Simulation summary

formula; space group; system; theory; remark; result; observed
Na₂RbSc₃Se₆; #8; -; rMS-RPBEl; -; computed band gap 1.8 eV; -
Cu₃Mg₂Si; #166; -; r2SCAN+D3(BJ)-ATM; -; density of states within about 0.2 eV of the Fermi level 0.226 states/eV per atom; -
C₂Ga₂V₃W; #156; -; DFT (PBEsol); -; bulk modulus 201 GPa; -
Ag₂GeSe₂Te₂Zn; #1; -; DFT (PBEsol); -; "shear modulus (Hill average) 17.37 GPa; Young's modulus (Hill average) 46.91 GPa; Poisson's ratio (Hill average) 0.350; longitudinal speed of sound in a polycrystal 3.560 km/s; transverse speed of sound in a polycrystal 1.709 km/s; elastic Debye temperature 191.2 K"; -
Zr2NiPb; P21/m; on the lattice of Zr2NiGe; N12; -; density of states within about 0.2 eV of the Fermi level 0.971 states/eV per atom; -
La₂MgO₂; #139; -; DFT (PBEsol); doubtful; resistivity at 300 K 98 μΩ cm; -
CaO₅PbZr; #2; uniaxial strain ∥ [100]: +2.4%, transverse dimensions constant; DFT (PBEsol); -; "energy relative to the unstrained cell 5.079 meV/atom; uniaxial stress, positive in tension 4.731 GPa"; -
AgCu₂S₄Sb; #121; -; r2SCAN meta-GGA; -; lowest optical phonon at the zone centre (negative if imaginary) 40.76 cm⁻¹; -
O₄PtRu; #65; 2 GPa; HSE06 hybrid DFT; doubtful: the run may have ended in a false, metastable or unconverged electronic or spin state; density of states within about 0.2 eV of the Fermi level 0.213 states/eV per atom; -
BrCa₄Cl₃Se₂; #8; -; GW (G0W0 from r2SCAN); -; computed smallest direct gap 5.727 eV; -
Hf₄PdPt; #123; -; r2SCAN+SOC; -; energy of formation -0.7 eV per atom; -
L12 CoNi₃; #221; -; DFT-LDA; -; "density of states within about 0.4 eV of the Fermi level 1.472 states/eV per atom; spin polarisation near the Fermi level -68.17 %; largest spin moment on one atom 1.636 μB"; CoNi3 (Fm-3m): ordered moment 1.9 μB (for Co, neutron diffraction)
Ag₃AuGa₂La₂Mg₂; #5; -; SevenNet-0 (machine-learned potential); -; bulk modulus 57 GPa; -
CaGaSi; #47; -; HSE06 hybrid DFT; -; density of states within about 0.2 eV of the Fermi level 0.289 states/eV per atom; -
AuGaNi₂; #65; -; PET-OMat-S (machine-learned potential); -; energy of formation -0.2 eV per atom; -
AsGaIn₃NP₂; #6; -; HSE06 hybrid DFT; -; energy of formation -0.2 eV per atom; -
LiMgLaPd2; I-4m2; -; HSE06 hybrid DFT; without LO-TO splitting; top optical phonon 370 cm⁻¹; -
Sn2Si3C3; Pm; +1% biaxial strain in the (100) plane; PET-MAD-S 1.6 (machine-learned potential); -; volume 16 Å³ per atom; -
NbC; Pm-3m; -; SevenNet-0 (machine-learned potential); without LO-TO splitting; top optical phonon 506 cm⁻¹; -
Cd₂Mg₂O₅Zn; #44; -; r2SCAN+D3(BJ)-ATM; doubtful: it includes the strain energy of another functional's geometry; energy of mixing from Mg2Zn3O5 and Mg2Cd3O5 in the Imm2 structure 0.909 meV/atom; -
H₄LiNa₃S₄; #1; -; DFT (PBEsol); -; mean electron mass 0.43 electron masses; -
Ca2La4Sn2ON; I4/mmm; -; WC; -; energy of formation -1.4 eV per atom; -
Li2Al2SeS3; C2; -; optB88-vdW; -; volume 21 Å³ per atom; -
F₄Si; #217; 4 GPa; PET-MAD-S 1.6+D3(BJ) (machine-learned potential); -; lowest optical phonon at the zone centre (negative if imaginary) 183.4 cm⁻¹; -
Ag₂Cl₃HgI; #1; -; PET-OMat-S (machine-learned potential); -; bulk modulus 12 GPa; -
BaMgO₂; #62; -; HSE06 hybrid DFT; -; computed band gap 4.8 eV; -
Li3Sb; Fm-3m; +2.4% shear strain between [110] and [001]; r2SCAN meta-GGA; -; "energy relative to the unstrained cell 1.592 meV/atom; shear stress 1.213 GPa"; -
Ag₂Mo₃O₁₆W₃; #5; -; SevenNet-l3i5 (machine-learned potential); -; bulk modulus 136 GPa; -
Kr; #194; 1 GPa; HSE06+D3; -; volume 43 Å³ per atom; -
AsAuTe₄; #12; 1.5 GPa; HSE06 hybrid DFT; -; computed band gap 0.0 eV; -
MgTe₂Zn; #26; -; HSE06 hybrid DFT; -; computed smallest direct gap 2.520 eV; -
AgH₆K₂Rh; #164; -; WC; -; "elastic constant C33 147.4 GPa; elastic constant C44 4.35 GPa; Poisson's ratio (Hill average) 0.283"; -